First-principles data

Calculations on the eighth transition state in the aqueous cleavage of the Si-N bond of SiF2-NH in the ring SiF2NH(SiH2NH)3 (a cluster model of silicon nitride) by water (helped by H3PO4) (3 further explicit waters, etchant at 1 mol/L, associative path; at this point: H transfer) with ωB97M-V/SMD//B3LYP-D4 yield a Si(central)–N(leaving) Wiberg index of 0.56, an IAO net charge q(Si) of the central atom of 1.91 e and a q_IAO(leaving N) of -0.97 e.
Calculations on the first transition state in the aqueous cleavage of the Si-N bond of Si(NHSiH3)2(NH2)-NHSiH3 (a cluster model of silicon nitride) by water (helped by NH3) (3 further explicit waters, etchant at 1 mol/L, associative path; at this point: Si-O forms and H transfer) with ωB97M-V/SMD//B3LYP-D4 yield a Si(central)–N(leaving) Wiberg index of 0.74, an IAO net charge q(Si) of the central atom of 1.68 e, a q_IAO(leaving N) of -1.17 e and a Wiberg bond index (WBI) for the incipient Si–O bond of 0.41.
Calculations on the second intermediate in the aqueous cleavage of the Si-N bond of Si(NH2)F2-NHSiH3 (a cluster model of silicon nitride) by OH⁻ with N(CH3)4⁺ (3 further explicit waters, etchant at 1 mol/L, its parts already together, associative path; at this point: adduct) with ωB97M-V/SMD//B3LYP-D4 yield a Si(central)–N(leaving) Wiberg index of 0.39, an IAO net charge q(Si) of the central atom of 1.89 e, a q_IAO(leaving N) of -0.96 e and a Wiberg index of the Si–O bond just formed of 0.77.
Calculations on the third intermediate in the aqueous cleavage of the Si-N bond of Si(OSi(OH)3)(OH)2-NHSiH3 (a cluster model of nitride with silica on it) by F⁻ with NH4⁺ (3 further explicit waters, etchant at 1 mol/L, its parts already together, associative path; at this point: adduct) with ωB97M-V/SMD//B3LYP-D4 yield a Si(central)–N(leaving) Wiberg index of 0.33, an IAO net charge q(Si) of the central atom of 1.86 e, a q_IAO(leaving N) of -0.94 e and a Wiberg index of the Si–F bond just formed of 0.47.